Calculated properties

1. CaMgYTaO6 (space group F-43m): SevenNet-l3i5 (machine-learned potential) (remark: without LO-TO splitting) highest optical phonon frequency at Γ 866 cm^-1